Calculated properties

Q: What does r²SCAN+rVV10 give for zinc-blende cadmium monosulfide?
A: The net magnetization is 0.00 Bohr magnetons per atom.

Task: estimate the r2SCAN result for ScTi4S8 in R-3m (remark: the magnetic order is undecided).
Answer: maximum local magnetic moment 0.05 μB, net magnetization 0.01 T, Fermi-level spin polarization magnitude 2 % and energy of the lowest non-ferromagnetic order relative to the ferromagnetic state 0.0 meV per magnetic atom